* substrate-free ZrO2 film 6 cation layers thick, cut parallel to the (100) plane of the antipolar Pbca crystal, indexed using lattice constants 10.1 × 5.3 × 5.1 Å, double-sided O adsorption as peroxo species, +2 O per face per lateral cell of 27 Å²: one-shot HSE06 on r²SCAN+rVV10 orbitals and geometries (remark: this method missed its lab check; the k-mesh can miss a band edge) ionisation energy from the bulk band edge (mean of both faces) 10.19 eV
* a free-standing (111) film of 5 cation layers cut from monoclinic (P21/c) HfO2, with 2 H2O taken up on each face per 49 Å² cell: r²SCAN+rVV10 (remark: the same calculation in HSE06 missed its lab check; sensitive to the arrangement of H; the k-mesh can miss a band edge) ionisation energy from the bulk band edge (mean of both faces) 6.87 eV